Calculated properties

revPBE+D3(BJ) run on chalcopyrite CuGaS2, started as Cc finished: energy relative to the I-42d phase = 0.000 meV/atom
PBE+D3(BJ) run on rhombohedral AgAlS2 (R3m, #160) finished: energy relative to the I-42d phase = 2.03 meV/atom
PBE run on rhombohedral AgGaS2 (R3m, #160) finished: energy relative to the I-42d phase = 177.1 meV/atom
PW91 run on rhombohedral ordered Mg0.5Zn0.5O (R-3m, #166) finished: energy relative to the I-42d phase = 29.01 meV/atom